First-principles data

| Formula | Space group | System | Method | Remark | Isotropic hyperfine coupling constant a_iso for ¹¹⁵In [MHz] | Axial hyperfine parameter b for indium-115 (with A∥ = a + 2b) [MHz] |
|---|---|---|---|---|---|---|
| InGaZnO4 | P2/m, No. 10 | N–vacancy complex (N_O–V_In), Ga and Zn ordered in rows, charge -1, spin 1/2, on the In site with 6 O at a mean 2.19 Å and the O site with 1 Ga and 3 In at a mean 2.15 Å, about C1 symmetry, nucleus: In with 5 O at 2.10 to 2.27 Å and 1 N at 2.23 Å, 2.23 Å from the atom with the most spin | r²SCAN on HSE06 geometries | this charge is never the stable one; the isotropic part lacks core polarization | -144 | 3.49 |
| InP | - | Si on the P site (Si_P), charge 0, spin 1/2, about Cs symmetry, nucleus: In with 3 P at 2.54 to 2.56 Å and 1 Si at 2.65 Å, 2.65 Å from the atom with the most spin | PBEsol on HSE06 geometries | sensitive to the k-mesh; rough, as it's sensitive to the k-mesh; the isotropic part lacks core polarization | 45.9 | 31.4 |
| cubic In2O3 | - | Ga–O complex (Ga_In–O_i), charge +1, spin 1/2, on the In site with 6 O at a mean 2.19 Å, about C1 symmetry, nucleus: In with 6 O at 2.13 to 2.24 Å, 4.7 Å from the atom with the most spin | PBEsol on HSE06 geometries | the isotropic part lacks core polarization | -12.5 | 1.88 |
| baddeleyite-type HfO2 | - | In–Sn complex (In_Hf–Sn_Hf), charge 0, spin 1/2, about C1 symmetry, nucleus: In with 7 O at 2.10 to 2.38 Å, part of the defect, 2.22 Å from the atom with the most spin | PBEsol on HSE06 geometries | a lower, rearranged state exists; the isotropic part lacks core polarization | -68.3 | -1.21 |